Computed values

When aqueous-phase oxidation of the silicon–hydrogen bond in Si(OH)F2-H by peroxyacetic acid (1 M etchant, +3 explicit H2O, multi-step oxidation) is calculated with ωB97M-V/C-PCM//B3LYP-D4 (remark: this method missed its lab check; the change with temperature is unreliable; probably too high, as this functional overestimates saddles with a long O-O bond), the log10 of the reaction rate per bond in 1/s from the Eyring equation at 80 °C with 1 M etchant is -1.7.

When a Zn atom (neighbours O at 1.91, 1.94 and 2.04 Å; H at 1.68 Å; nearest metal Zn at 2.72 Å; 1.68 Å from the defect) at an O vacancy holding one H (charge +1; as H on metal; the missing O was bonded to 1 In, 1 Ga and 2 Zn; nearest metals Zn at 2.0 Å, Zn at 2.0 Å, In at 2.2 Å, Ga at 2.5 Å and Zn at 3.4 Å) in non-crystalline In–Ga–Zn oxide with [In]:[Ga]:[Zn] = 1:1:2 is calculated with DFT (r2SCAN) (remark: such values missed their lab check; a learned potential made the glass), the ⁶⁷Zn quadrupole coupling C_Q (eQV_zz/h) is 19.7 MHz and the η_Q is 0.39.

When near-interface V_O, SiO2 on the polar faces of GaN (interface 1 between GaN (Ga face, (0001)) and amorphous SiO2, 3.6 Å into the SiO2, 2 Si nearest neighbours) is calculated with hybrid DFT (HSE06) (remark: one site in one model), the net spin moment of the cell at charge 0 is 0.00 μ_B and the d_min(Si–Si) across the vacancy, q = 0 is 2.71 Å.

When substitutional Cl on the O site adjacent to substitutional N on the O site in alpha-Al2O3 in R-3c (charge 0, atom: Al with 4 O at 1.78 to 2.10 Å, 1 N at 1.90 Å and 1 Cl at 2.28 Å, 1.9 Å from the defect) is calculated with r2SCAN ΔSCF (remark: such values missed their lab check, which had only other elements), the ΔE_B(Al 2p) relative to the perfect crystal is -0.48 eV, the Al 2p initial-state CLS vs. defect-free bulk is -0.32 eV and the final-state term of the Al 2p CLS (referenced to the defect-free bulk) is -0.16 eV.

When lanthanum-doped TiO2 anatase with interstitial lithium (1 La in place of Ti and 1 Li_int in 8 formula units) (energetically preferred among sampled configurations, mechanically free, P1 structure, axes a ≤ b of the anatase parent cell) is calculated with DFT (LDA) (remark: not checked against measurements; the cell is polar, so this may be a frozen ferroelectric's response; includes local shifts around the defects), the ionic polarization calculated from formal charges is 12.6 μC cm⁻².

When H on N's site in wurtzite GaN in P63mc (neutral, H relaxed off the site, like an interstitial beside a vacancy, 1e20 defects/cm³, averaged over directions) is calculated with HSE06 (partly with r2SCAN force constants) + T-matrix and Boltzmann transport (remark: the same calculation in r2SCAN missed its lab check; from a small supercell, whose images affect the defect strongly), the κ_lat(200 K) is 113 W/m-K, the κ_lat(400 K) is 69.7 W/m-K and the κ_lat(600 K) is 52.8 W/m-K.

We ran RPBE on Al segregant at the Ta-terminated Ir(111)/WC-type TaN(0001) coincidence interface (area per solute 1.02 nm², supercell with 16:13 surface cells, rotation angle 13.9°, in-plane strains in TaN of 2.7% and 2.7%) (remark: the same calculation in r2SCAN missed its lab check; an idealized interface, with no sites tried inside the TaN; the conductor would break within itself first) and found that its Rice-Wang change in work of separation per solute atom, solute on the TaN fracture surface (negative if embrittling) is 1.02 eV.

When Sc(cyclo[C(CH2)CHCHCHCH]) adsorbed on Al/Sc-terminated Al3Sc(111) precovered with 12.1 N per nm² (in-plane cell area 1.16 nm²) is calculated with optB88-vdW//rev-vdW-DF2 (remark: the same calculation in rev-vdW-DF2 missed its lab check on clean surfaces; the surface itself rearranges; the layer rearranges into a lower form than its reference; may include a further rebuilding of the surface), the formation energy w.r.t. Sc(s) + CH4(g) + H2(g) is 2.27 eV and the change in adsorption energy relative to the clean surface (positive = weaker binding) is -2.31 eV.

We ran HSE06 on r2SCAN geometries on an O atom (bonded to 3 In and 1 Zn at 2.08 to 2.25 Å) in non-crystalline In–Ga–Zn oxide with [In]:[Ga]:[Zn] = 4:2:3 (melt-quench model no. 5, without defects) (remark: such values missed their lab check; a learned potential made the glass) and found that its ¹⁷O NMR quadrupolar coupling parameter C_Q is 2.16 MHz.

When V_Si near the HfO2/Si(001) interface (interface 1: upper (001) face of Si next to HfO2, distance into Si: 8.5 Å, site coordination: 4 Si) is calculated with HISS (remark: one site in one model; shallow levels aren't counted; the defect moves or rebonds away from this site), the ground-state charge state in the p-type limit (E_F at the Si VBM) is 1 e and the q at E_F = E_CBM of Si is -1 e.

We ran ωB97M-V//ωB97X-D3(BJ) on the gas-phase dissociative electron attachment e⁻ + SbHMe → SbMe⁻ + H (remark: not checked against measurements) and found that its thermochemical threshold E_th(0 K) is 1.63 eV.

When an interstitial O2 molecule in amorphous In-Zn oxide (In:Zn = 1:5) (at a site beside a void where it rests at charge 0 as a triplet O2 molecule, with O bonded to no metal, and O bonded to Zn at 2.34 Å, Fermi level at the conduction band minimum, against O2 gas) is calculated with DD-PBE0 (remark: a learned potential made the glass; not checked against measurements, and a related check on crystals missed; without dispersion; one site in one model; includes a lasting rearrangement of the glass), the formation energy at charge 0 is 1.38 eV, the formation energy at charge -1 is -0.05 eV and the formation energy at charge -2 is 0.06 eV.

We ran ωB97X-D3(BJ) on gaseous TeO2F (name: fluorodioxotellurium) and found that its highest O Hirshfeld spin population is 0.90 and its Hirshfeld atomic spin population of fluorine is 0.00.

We ran PBEsol + Boltzmann transport with electron-phonon scattering on ZrCu2Zn in Fm-3m (remark: the same calculation in r2SCAN missed its lab check on Hall coefficients for a constant mean free path; the phonons aren't converged) and found that its low-field Hall coefficient R_0 at T = 295 K is 1.14 ×10⁻¹⁰ m³/C and its phonon-limited Hall mobility μ_H at 295 K is 5.6 cm²/(V s).

We ran RPBE on r2SCAN+rVV10 geometries on (0001)-oriented wurtzite-type Al0.67Sc0.33N between Ru(0001) electrodes at zero bias (thickness: 8 cation planes, alloy ordering: zigzag chains of the minority cation, electrodes: hcp Ru strained to the film, model: abrupt, single-domain) (remark: the same calculation in r2SCAN+rVV10 missed its lab check; includes any change in the interface's bonding) and found that its n-type SBH difference between polarization states (away from minus toward the electrode) is -0.29 eV.

When an O atom (of a hydroxyl; neighbours Ga at 2.10 Å (which has 5 O), Ga at 2.10 Å (3 O), Ga at 2.13 Å (5 O); H at 1.010 Å; 1.01 Å from the defect) at interstitial H (charge -1; as a hydroxyl; nearest metals Ga at 2.4 Å, Ga at 2.4 Å, Ga at 2.5 Å, Ga at 2.5 Å and Ga at 2.6 Å) in Ga-Zn-O in the amorphous phase (Ga:Zn at. ratio 2:1) is calculated with LAK ΔSCF on r2SCAN geometries (remark: a learned potential made the glass; metals trap two of the electrons, and in HSE06 such forms are almost never as stable as charge +1; without the cell's charged background, about 0.2 eV higher per unit of positive charge), the core-electron binding energy shift ΔCEBE of O 1s from the O mean in the defect-free film is 1.52 eV.

When O-deficient, Be-doped monoclinic HfO2 (P21/c), 9.38% of cation sites holding Be and 4.69% of O sites empty for charge neutrality (σ = 0, single SQS configuration, Hf29Be3O61) is calculated with r2SCAN+rVV10, the beta angle of the monoclinic unit cell is 99.1 deg and the cell volume normalized per cation site is 34.16 Å^3.

We ran harmonic transition-state theory on optB88-vdW//rev-vdW-DF2 on the elementary step Mo(NH3)(PF3)* → Mo(PF3)* + NH3* on the Mo/N termination of β-Mo2N(001) (remark: the same calculation in rev-vdW-DF2 missed its lab check on barriers; the program warned about an electronic state) and found that its lg(k_rev/s⁻¹) at 300 °C, site-normalised, unit coverages is 8.6.

When the NH overlayer on ZrSi2(021) (Si termination, c < a < b) (in-plane cell area 0.92 nm²) is calculated with RPBE//rev-vdW-DF2 (remark: not checked against measurements; the surface itself rearranges; at best metastable in rev-vdW-DF2), the adlayer formation energy per adsorbate at 18.6/nm², with gaseous NH3 and H2 as reference states is 0.38 eV.

When substitutional Pt on the Si site in beta-Si3N4 in P63/m (ground-state structure at each charge state q) is calculated with DD-r2SCAN (remark: the supercell may bias an open shell's anisotropy; not checked against measurements), the P_min (q = -1, E_F at VBM), lowest principal value of the elastic dipole tensor P_ij (P > 0 for expansion) is -0.7 eV, the intermediate principal double-force moment of the defect (elastic dipole, positive = expansive), charge -1, Fermi level at the top of the valence band is 14.4 eV and the P_1 in the -1 charge state for E_F = E_v (elastic dipole principal values ordered P_1 ≥ P_2 ≥ P_3, positive for dilatation of the crystal) is 26.0 eV.

When AuCd3 in P63cm (r2SCAN structure) is calculated with r2SCAN + spin-orbit coupling + Boltzmann transport with a constant mean free path (remark: the same calculation in r2SCAN missed its lab check), the Hall carrier concentration n_H at 295 K (from the magnitude of the mean R_H) is 5.28 ×10²² cm⁻³ and the Hall mobility per nm of mean free path at 295 K is 0.701 cm²/(V s).

We ran LAK on r2SCAN geometries on an In atom (bonded to 6 O; 3.40 Å from the defect) at an O vacancy holding two H (charge 0; as two H on metals; the missing O was bonded to 2 In and 1 Zn; nearest metals In at 2.1 Å, In at 2.1 Å, Zn at 2.2 Å, In at 3.2 Å and Zn at 3.2 Å) in non-crystalline In–Ga–Zn oxide with [In]:[Ga]:[Zn] = 5:1:3 (remark: such values missed their lab check, which had only other elements; a learned potential made the glass; the sign means little, as η is near 1) and found that its ¹¹⁵In C_Q is -141 MHz.

We ran PBEsol ΔSCF on r2SCAN+rVV10 geometries on an N atom (in C6H17HfN2O; bonded to 2 C and Hf) of the adsorbed product of the step O-Hf(NEtMe)3* + H2O → O-Hf(NEtMe)2(OH)* + HNEtMe (earlier: Hf(NEtMe)4 binds at O-H and loses NEtMe as HNEtMe) on hydroxylated m-HfO2(-111) slab with 2.3 singly coordinated and 2.3 bridge-bonded OH groups per nm² of surface (surface coverage 0.76 nm⁻²) (remark: its lab check passed, but had no case like this; the product may have lower forms) and found that its N 1s binding energy (referenced to the vacuum level of the adsorbate-free surface, calibrated to one measured line) is 402.81 eV.

When the bound F–vacancy pair, with the vacancy on the Al site, in NiAl in Pm-3m is calculated with PBEsol on rescaled r2SCAN geometries (remark: not checked against measurements; the lone vacancy reconstructs, with one Ni atom moved from its own site to a site of Al), the base-10 logarithm of the number of vacancies per host atom needed to bind half of the fluorine atoms at 100 °C is -28.1, the base-10 logarithm of the number of vacancies per host atom needed to bind half of the fluorine atoms at 400 °C is -15.8 and the base-10 logarithm of the number of vacancies per host atom needed to bind half of the fluorine atoms at 800 °C is -10.1.

When an O atom (bonded to 4 In; 3.58 Å from the defect) at interstitial H (charge -1; as a hydroxyl; nearest metals In at 2.6 Å, In at 2.7 Å, In at 2.7 Å, In at 2.8 Å and In at 2.9 Å) in In2O3 in the amorphous state is calculated with DFT (r2SCAN) (remark: such values missed their lab check; a learned potential made the glass; it may ionize in a larger cell; metals trap two of the electrons, and in HSE06 such forms are almost never as stable as charge +1), the ¹⁷O NMR quadrupolar coupling parameter C_Q is -2.45 MHz and the η_Q is 0.83.

We ran r2SCAN on r2SCAN+rVV10 geometries on an Al atom (in C2H6Al; bonded to 2 C, and to 3 Mo of the surface) of the adsorbed product of the step AlMe3 → AlMe2* + Me* on bare Mo(110) (coverage 0.89 per nm²) (remark: the product may have lower forms) and found that its Bader atomic charge q(Al) in the electronic ground state is 1.65 e, its final-state partial charge on Al from Bader analysis, including the charge of the core hole is 0.78 e and its screening electrons gained by the adsorbate with the core hole (Bader count, which overstates charge transfer) is 1.60.

We ran B2GP-PLYP-D3(BJ)//ωB97X-D3(BJ) on the ion-pair process [LiF]2(g) + e⁻ → LiF⁺(g) + LiF⁻(g) + e⁻ (remark: not checked against measurements) and found that its thermochemical threshold E_th(0 K) is 13.26 eV.

When the reactant complex of the gas-phase reaction HfCl4 + HOSiH2OSiH2OH → Hf(OSiH2OSiH2OH)Cl3 + HCl (singlet; path: direct proton transfer from the second OH; second reactant: a molecular model of a pair of neighbouring silanols; surface modeled: silica) is calculated with r2SCAN-D4//ωB97X-D3(BJ) (remark: not checked against measurements), the enthalpy relative to the separated reactants at 298 K is -113.8 kJ mol⁻¹.

When the reaction O-H* + Hf(OiPr)4 → O-Hf(OiPr)3* + iPrOH (Hf(OiPr)4 = tetraisopropoxohafnium) at a full inhibitor layer of bis(dimethylamino)dimethylsilane (bound by SiMe2(NMe2)2 + H* → SiC4H12N* + C2H7N; 2.1 per nm²), less one molecule per cell, on amorphous SiO2 with 4.1 OH per nm² (1.45 nm² cell, gas at 10 Pa) is calculated with transition-state theory on r2SCAN+rVV10 (remark: not checked against measurements; an unconfirmed saddle; one patch of a glass that a learned potential made; the reference layer relaxed to a lower form; the slab has a lower form; with estimated vibrations), the common logarithm of the rate coefficient for the reverse process (per second) at 250 °C is 6.0 and the log10 of the reaction probability per surface collision at 250 °C is -0.1.

We ran ωB97M-V//ωB97X-D3(BJ) on the gas-phase reaction HfCpCl3 + SiH3NHSiH3 → Hf(N(SiH3)2)Cl3 + CpH (second reactant: a molecular model of an imide bridge; surface modeled: silicon nitride) (remark: not checked against measurements) and found that its ΔH_r(T = 298 K) is 77.3 kJ mol⁻¹, its reaction free energy ΔG at 100 °C and 1 bar is 81.6 kJ mol⁻¹, its reaction free energy ΔG at 200 °C and 1 bar is 82.9 kJ mol⁻¹, its reaction free energy ΔG at 300 °C and 1 bar is 84.3 kJ mol⁻¹ and its reaction free energy ΔG at 400 °C and 1 bar is 85.7 kJ mol⁻¹.

When the CH3C(CH)C(CH2)CH3 + O → CH3C(C)C(CH2)CH3 + OH reaction with all species adsorbed on Ru(10-15) is calculated with RPBE//rev-vdW-DF2, the reaction barrier referenced to the separately adsorbed reactants is 1.01 eV.

When a C atom (bonded to H, 2 C and Co; one of 5 alike) of intact adsorbed CoCp2 on bare Ir(111) (coverage 0.98 per nm²) is calculated with r2SCAN ΔSCF on r2SCAN+rVV10 geometries (remark: its lab check passed, but had no case like this; partly dissociated, with a bond stretched by over 18%), the C 1s core-level binding energy (CLBE, Fermi-level reference, aligned to one measured peak) is 284.03 eV.